Within ωB97M-V/SMD//B3LYP-D4 with no outer waters, aqueous [Ba(C6H5O2)(H2O)8]⁺ (capped square antiprismatic, singlet, ligand bound by 1 phenolic O, protonated at phenolic O; ligand, in any protonation state: catecholate) is found to have an IAO-derived charge on the barium atom of 1.82 e, an IAO group charge of cat of -0.95 e, a mean IAO charge of the aqua ligands of 0.02 e and an IAO charge on the most positive H of 0.422 e.